We ran DFT (PBE) on Ti₃TaSi₄ in #47 and found that its density of states within about 0.2 eV of the Fermi energy is 0.557 states/eV per atom.
When AgMo in #166 (keeping the MoCu lattice) is calculated with DFT (PBEsol), the density of states within about 0.2 eV of the Fermi energy is 0.650 states/eV per atom, the mean magnitude of the group velocity on the Fermi surface is 6.686 10⁵ m/s, the polycrystalline shear modulus in the Voigt-Reuss-Hill approximation is 89.20 GPa, the Young's modulus (Voigt–Reuss–Hill average) is 248.3 GPa, the second-order elastic constant C11 is 522.0 GPa and the second-order elastic constant C12 is 397.4 GPa.